antipolar orthorhombic (Pbca) HfO2 with N on 1.56% of the anion sites and F on 1.56% of the anion sites, fully relaxed Hf$_{32}$O$_{62}$NF supercell
functional: r²SCAN+rVV10
effective coordination number (ECN) of F: 3.0
mean interatomic distance from F to its bonded neighbors: 2.243 angstrom